With DFT-r2SCAN, we obtain for an In atom (bonded to 5 O; 2.82 Å from the defect) at interstitial H (charge -1; as a hydroxyl; nearest metals Ga at 2.4 Å, Ga at 2.7 Å, Ga at 2.7 Å, Zn at 2.7 Å and Zn at 2.7 Å) in amorphous mixed oxide of indium, gallium and zinc in the atomic proportions 1:3:2 (remark: such values missed their lab check, which had only other elements; a learned potential made the glass; metals trap two of the electrons, and in HSE06 such forms are almost never as stable as charge +1; includes a lasting rearrangement of the glass) a ¹¹⁵In quadrupolar coupling constant C_Q of -108 MHz and an asymmetry parameter η of the electric field gradient tensor of 0.56.